DFT results

GaCdON (Pca2<sub>1</sub>, No. 29) was studied in BSE on r2SCAN, where its N K-edge linear dichroism equals 1.01 Mb and its energy of the first N K-edge peak below the conduction band minimum (BSE) equals -1.3 eV. Within BSE on r2SCAN, CsNO<sub>2</sub> (P3<sub>1</sub>21, No. 152) is found to have a N K-edge linear dichroism of 2.34 Mb and an energy of the first N K-edge peak below the conduction band minimum (BSE) of 6.9 eV. Within BSE on r2SCAN, Ga<sub>2</sub>InN<sub>3</sub> (Cmc2<sub>1</sub>, No. 36) is found to have a N K-edge linear dichroism of 1.08 Mb and an energy of the first N K-edge peak below the conduction band minimum (BSE) of -3.7 eV. CsNO<sub>3</sub> (Pmmn, No. 59) was studied in BSE on r2SCAN, where its N K-edge linear dichroism equals 21.11 Mb and its energy of the first N K-edge peak below the conduction band minimum (BSE) equals 6.7 eV.